| formula | space group | system | functional | remark | result |
|---|---|---|---|---|---|
| IrNi8 | I4/mmm | - | r2SCAN | - | bulk modulus K 229 GPa |
| C4H3Cl2NS | P21/c | at 3 gigapascals | PET-OMAD-S+D3(BJ) (machine-learned potential) | - | lowest zone-center optical phonon frequency (negative if imaginary) 31.27 1/cm |
| Hg3Mg5S7Se | P3m1 | - | PBEsol | - | conduction-band effective mass 0.14 m_0 |
| Ta7Cu6 | R-3m | +1.5% (0001) biaxial strain | PBEsol | - | mean atomic volume 15.0 Å^3/atom |
| MnAl6Pb2 | P-62m | - | HISS | - | mean density of states in a window of roughly ±0.2 eV centred on EF 0.308 states/eV per atom; DOS spin polarization near EF -6.80 %; highest spin moment of any atom 3.333 μ_B |
| MgIn7La4Pt2Li2 | P1 | -1.5% biaxial strain in the (001) plane, other dimensions held | r2SCAN | - | mean density of states in a window of roughly ±0.4 eV centred on EF 0.583 states/eV per atom; strain energy 5.099 meV atom⁻¹; ⟨σ∥⟩ (tension positive) -2.357 GPa |
| SrTi2HfO6 | P-6m2 | - | r2SCAN | - | calculated band-gap energy 0.00 eV |
| Nb2MoO8 | Cmm2 | - | GW (G0W0 from PBE) | - | calculated min. direct gap 2.905 eV; median ħω of optical transitions 6.623 eV |
| CaLaZn | I4mm | under uniaxial strain of -0.8% in the [100] direction | MACE-MPA-0 (machine-learned potential) | - | strain energy 0.275 meV atom⁻¹; σ (uniaxial, tension positive) -0.353 GPa |
| InAl3STe5 | Cm | at 4.5 GPa | r²SCAN+rVV10 | - | orientationally averaged effective hole mass (harmonic average) 0.747 m_0 |
| Al2B6N5P3 | P3m1 | -2% uniaxial strain along [1-100] | HSE06 | - | calculated min. direct gap 1.708 eV; median ħω of optical transitions 8.486 eV |
| SrSnO3 | Imma | - | PBEsol | doubtful | orientationally averaged effective hole mass (harmonic average) 1.651 m_0 |
| Ga2AlPSe3 | Cm | - | PBEsol | - | calculated band-gap energy 0.61 eV |
| Ag2GeS3 | Cc | - | PBEsol | - | conduction-band effective mass 0.09 m_0 |
| SrHOCl | P63mc | +2.25% biaxial strain in the (11-20) plane | MS-PBEl | - | mean atomic volume 20.2 Å^3/atom |
| triclinic tetrathiafulvalene (C6H4S4) | - | at 1 gigapascals | rVV10 | without LO-TO splitting | maximum zone-center phonon frequency (no LO-TO splitting) 3151 1/cm |
| BaLi2O2 | I41/amd | - | rigid-ion Morse (force field) | without LO-TO splitting | maximum zone-center phonon frequency (no LO-TO splitting) 961 1/cm |
| MnB4 | Immm | +2.4% (100) biaxial strain | v2-sregTM | - | magnetization M 0.12 μ_B/atom |
| Cd2SeTe | P-4m2 | under uniaxial strain of +1% in the [100] direction | r2SCAN | - | conduction-band effective mass 0.09 m_0 |
| In2Al3NSb4 | R3m | - | r2SCAN | - | mean density of states in a window of roughly ±0.2 eV centred on EF 0.119 states/eV per atom |
| Pb2SnSiP4 | I-4 | - | PBEsol | - | formation energy from the elements 0.07 eV per atom |
| In2SSe2 | Immm | - | PET-OMat-S (machine-learned potential) | - | mean atomic volume 25.9 Å^3/atom |
| BaMn2NP | Cmcm | - | PBEsol | not the ground state | mean density of states in a window of roughly ±0.2 eV centred on EF 0.762 states/eV per atom; DOS spin polarization near EF -26.16 %; highest spin moment of any atom 1.301 μ_B |
| Cu4Sb4Se3STe4 | Pm | -2% (001) biaxial strain | HSE06+D3(BJ) | - | calculated min. direct gap 0.947 eV |